Calculated properties

Sr2Pd4Sn3As (P-4m2) by r²SCAN => electrons per atom (filled shells, Pd 4d) 9.4, band centre from the Fermi level (filled shells, Pd 4d) -3.31 eV, electrons per atom (filled shells, Sn 5s) 1.5, band centre from the Fermi level (filled shells, Sn 5s) -7.54 eV, electrons per atom (filled shells, Sn 5p) 2.9, band centre from the Fermi level (filled shells, Sn 5p) -2.78 eV
Ba8RhPd2In (P2/m) by r²SCAN => electrons per atom (filled shells, In 5s) 1.7, band centre from the Fermi level (filled shells, In 5s) -5.09 eV, electrons per atom (filled shells, In 5p) 3.2, band centre from the Fermi level (filled shells, In 5p) -0.78 eV
Rb8Sb2Se (Immm) by r2SCAN+rVV10 => electrons per atom (filled shells, Se 4p) 5.4, band centre from the valence band top (filled shells, Se 4p) -1.93 eV
ZnSi23 (Pm-3n) by r²SCAN => electrons per atom (filled shells, Zn 3d) 10, band centre from the valence band top (filled shells, Zn 3d) -6.48 eV, electrons per atom (filled shells, Si 3p) 2.8, band centre from the valence band top (filled shells, Si 3p) -3.26 eV
CsRbAgCl4 (Cmcm) by r2SCAN+rVV10 => electrons per atom (filled shells, Cl 3p) 5.6, band centre from the Fermi level (filled shells, Cl 3p) -2.10 eV
C10H8ClN (Pca21) by r2SCAN+rVV10 => electrons per atom (filled shells, Cl 3p) 5.1, band centre from the valence band top (filled shells, Cl 3p) -3.01 eV
Mg4PtGa3 (Pmm2) by r²SCAN => electrons per atom (filled shells, Pt 5d) 9.3, band centre from the Fermi level (filled shells, Pt 5d) -3.46 eV, electrons per atom (filled shells, Ga 4s) 1.4, band centre from the Fermi level (filled shells, Ga 4s) -6.46 eV, electrons per atom (filled shells, Ga 4p) 2.9, band centre from the Fermi level (filled shells, Ga 4p) -3.09 eV
Tl3SbS3 (R3m) by r2SCAN+rVV10 => electrons per atom (filled shells, Tl 6s) 1.8, band centre from the valence band top (filled shells, Tl 6s) -4.31 eV, electrons per atom (filled shells, Tl 6p) 1.1, electrons per atom (filled shells, Sb 5s) 1.7, band centre from the valence band top (filled shells, Sb 5s) -8.40 eV, electrons per atom (filled shells, Sb 5p) 2.5
La2InGa4Al3 (P-4m2) by r²SCAN => electrons per atom (filled shells, In 5p) 1.9, band centre from the Fermi level (filled shells, In 5p) -4.20 eV, electrons per atom (filled shells, Ga 4s) 1.0, band centre from the Fermi level (filled shells, Ga 4s) -7.09 eV, electrons per atom (filled shells, Ga 4p) 2.2, band centre from the Fermi level (filled shells, Ga 4p) -3.47 eV
PbLuCuSe2S (Cmcm) by r²SCAN => electrons per atom (filled shells, Cu 3d) 9.7, band centre from the valence band top (filled shells, Cu 3d) -1.87 eV, electrons per atom (filled shells, Se 4p) 4.7, band centre from the valence band top (filled shells, Se 4p) -2.58 eV, electrons per atom (filled shells, S 3p) 4.8, band centre from the valence band top (filled shells, S 3p) -3.42 eV
Cs2MnBr4Cl2 (I4/mmm) by r2SCAN+U+rVV10 => electrons per atom (filled shells, Cs 5p) 6.0, band centre from the valence band top (filled shells, Cs 5p) -6.52 eV, electrons per atom (filled shells, Mn 3d) 5.1, band centre from the valence band top (filled shells, Mn 3d) -4.21 eV, electrons per atom (filled shells, Br 4p) 5.5, band centre from the valence band top (filled shells, Br 4p) -1.56 eV
Cs4RbNp3O12 (I4/mmm) by r2SCAN+U => electrons per atom (filled shells, Np 5f) 3.6, band centre from the valence band top (filled shells, Np 5f) -1.70 eV, electrons per atom (filled shells, O 2p) 4.6, band centre from the valence band top (filled shells, O 2p) -2.08 eV
Sr4AgF10 (R-3m) by r²SCAN => electrons per atom (filled shells, Ag 4d) 9.3, band centre from the valence band top (filled shells, Ag 4d) -2.45 eV, electrons per atom (filled shells, F 2p) 5.8, band centre from the valence band top (filled shells, F 2p) -3.16 eV
Au2Al2Bi (I4/mmm) by r²SCAN => electrons per atom (filled shells, Bi 6p) 3.1, band centre from the Fermi level (filled shells, Bi 6p) -3.01 eV
Sc3ZnN (Cmcm) by r²SCAN => electrons per atom (filled shells, Sc 3d) 1.8, band centre from the Fermi level (filled shells, Sc 3d) -1.76 eV, electrons per atom (filled shells, Zn 3d) 9.9, band centre from the Fermi level (filled shells, Zn 3d) -7.04 eV, electrons per atom (filled shells, N 2p) 4.3, band centre from the Fermi level (filled shells, N 2p) -4.04 eV
Tb6Ni2Ga (Immm) by r²SCAN => electrons per atom (filled shells, Ga 4p) 2.5, band centre from the Fermi level (filled shells, Ga 4p) -1.75 eV